DFT results

With DFT-r2SCAN, we obtain for an In atom (neighbours O at 2.11, 2.12, 2.17, 2.34 and 2.39 Å; H at 1.89 Å; nearest metal Zn at 2.94 Å; 1.89 Å from the defect) at interstitial H (charge -1; as H on metal; nearest metals In at 1.9 Å, In at 2.0 Å, In at 2.2 Å, Zn at 2.9 Å and Ga at 3.2 Å) in a-In–Ga–Zn–O with cation ratio In:Ga:Zn = 2:2:1 (remark: not checked against measurements; a learned potential made the glass; usually not the lowest form at this charge; without the cell's charged background, about 0.2 eV higher per unit of positive charge; with the core hole its sign may differ) an In 1s BE shift (initial state only) vs. mean In BE of the defect-free film of 0.08 eV and an initial-state In 1s core-level binding energy shift relative to the same atom in the defect-free structure of -0.18 eV.

With RPBE-D3//r²SCAN+rVV10, we obtain for SiMe3Cl adsorbed on hydroxylated monoclinic HfO2(001), with 7.6 bridging OH per nm² (coverage 0.95 per nm², reacted: split into SiC3H9 (on O) and Cl (on Hf), 1 Si-Cl bond opened) (remark: not checked against measurements; other products may be lower) a reactive chemisorption energy, gas-phase reference (negative = exothermic) of -0.94 eV.